WC predicts that Pd has an elastic constant C44 of 82.91 GPa, a Poisson's ratio (Hill average) of 0.376, a longitudinal speed of sound in a polycrystal of 4.805 km/s, a transverse speed of sound in a polycrystal of 2.142 km/s and an elastic Debye temperature of 293.6 K. Experiment gives it a C44 of 71.7 GPa (fcc, 298 K), a Poisson's ratio of 0.39 (296 K, annealed), a longitudinal speed of sound of 4.64 km/s (cubic, 0 K), a transverse speed of sound of 1932 m/s, or 1.932 km/s (polycrystal, 293 K) and a Debye temperature of 274 K (bulk value).

EAM (force field) predicts that Fe3Ni3Pt (R3m, no. 160) has an elastic constant C44 of 44.75 GPa, a Poisson's ratio (Hill average) of 0.354, a longitudinal speed of sound in a polycrystal of 4.423 km/s, a transverse speed of sound in a polycrystal of 2.103 km/s and an elastic Debye temperature of 310.3 K.

PET-OMat-S (machine-learned potential) gives WC-type NNb (P-6m2, no. 187) an elastic constant C44 of 197.3 GPa.

MACE-MPA-0 (machine-learned potential) predicts that NaNdBiI (P4/mmm) has an elastic constant C44 of 10.10 GPa, a Poisson's ratio (Hill average) of 0.299, a longitudinal speed of sound in a polycrystal of 3.083 km/s, a transverse speed of sound in a polycrystal of 1.650 km/s and an elastic Debye temperature of 168.1 K.